Computed values

At the r²SCAN level, a (010) slab of Sr8RhAu2 in C2/m (9.6 Å film) shows a N(E) within ~0.2 eV of E_F of 0.577 states/eV per atom.